{"compound": "ReSeTe", "space_group": "P-6m2", "method": "DFT-PBE", "net spin moment [Bohr magnetons per atom]": 0.11}
{"compound": "Fe1 Mn2 Ni3", "space_group": "Pmmm", "system": "-3% [100] uniaxial strain, lateral dimensions fixed", "method": "DFT-PBE", "net spin moment [Bohr magnetons per atom]": 1.01}